Computed values

[HSE06] w-aluminum nitride, Sb(N), charge -1, spin 1/2, about Cs symmetry, nucleus: N with 4 Al at 1.86 to 1.92 Å, 1.92 Å from the atom with the most spin, mean of 2 alike: ¹⁴N isotropic hyperfine coupling constant = 36.9 MHz, nitrogen-14 anisotropic hyperfine parameter (A∥ − a)/2 = 2.21 MHz, e²Qq/h (¹⁴N) = -1.04 MHz, asymmetry parameter η = 0.07, spin-up minus spin-down electron count in the atom's Voronoi cell = 0.057 electrons, l = 0 projected spin population in the atom's PAW sphere = 0.012 electrons